Calculated properties

| formula | case | method | shortest La-N bond in the coordination sphere of the central atom [angstrom] | longest center-to-ligand La-N distance [angstrom] | IAO partial charge of the central La atom [e] | net atomic charge of the central lanthanum atom by Bader partitioning [e] |
|---|---|---|---|---|---|---|
| gaseous La(nacnac)3 | nacnac: N,N'-dimethyl-2,4-pentanediiminato | PBE0-D3(BJ) | 2.470 | 2.541 | 1.17 | 2.17 |